DFT results

Compound; Space group; System; Method; Remark; Surface energy [J/m²]
Sr2RuH6; Fm-3m; (110) surface, 10.6 Å film; PET-OMAD-S (machine-learned potential); -; 0.66
YPo; No. 225; (10-10)-oriented surface, 7.6 Å film; PET-MAD-S 1.6 (machine-learned potential); -; 0.57
RbKCdO2; No. 107; (110)-oriented surface, 11.3 Å film; DFT-HSE06; -; 0.14
MgZr2N3; Pnma; (001) surface, 4.8 Å film; DFT-PBEsol; -; 2.83
Ge3SiC; No. 8; (010)-oriented surface, 7.3 Å film; DFT-HSE06; doubtful: it includes the strain energy of another functional's geometry; 1.08
KScTi2O6; No. 15; (001)-oriented surface, 11.7 Å film; r2SCAN+D3(BJ)-ATM; -; 0.86
Sc3AgAl3Ge2; No. 189; (10-10)-oriented surface, 11.7 Å film; vdW-DF3-opt2; doubtful: it includes the strain energy of another functional's geometry; 1.31
elpasolite K2NaCrF6; -; (110)-oriented surface, 11.7 Å film; MACE-MPA-0 (machine-learned potential); -; 0.52
MoRu3Al2; No. 123; (110)-oriented surface, 8.4 Å film; DFT-r2SCAN; -; 2.55
Sc2Pd2Ga; No. 71; (100)-oriented surface, 8.5 Å film; DFT-HSE06; doubtful: it includes the strain energy of another functional's geometry; 1.55
HfSnO4; No. 13; (001)-oriented surface, 10.5 Å film; DFT-HSE06; -; 1.57
BeZn3S4; No. 121; (100)-oriented surface, 10.5 Å film; DFT (LDA); doubtful: it includes the strain energy of another functional's geometry; 1.71